DFT results

Calculations on an In atom (bonded to 6 O; to 5 O without the defect; 3.68 Å from the defect) at interstitial H (charge -1; as H on metal; nearest metals In at 1.8 Å, In at 1.9 Å, Ga at 2.8 Å, Ga at 3.2 Å and In at 3.5 Å) in amorphous oxide of In and Ga in the atomic ratio 3:1 with r²SCAN (remark: not checked against measurements; a learned potential made the glass; usually not the lowest form at this charge; without the cell's charged background, about 0.2 eV higher per unit of positive charge; with the core hole its sign may differ) yield an initial-state In 1s core-level shift (CLS) from the mean In binding energy in the defect-free film of 0.09 eV and an initial-state In 1s core-level binding energy shift relative to the same atom in the defect-free structure of 0.12 eV.
Calculations on scission of surface-bound CCHCH(C)O into surface-bound CCHCHO and a carbon adatom on Ru(0001) with rev-vdW-DF2 (remark: not checked against measurements) yield an energy of reaction with all species adsorbed separately of -0.73 eV.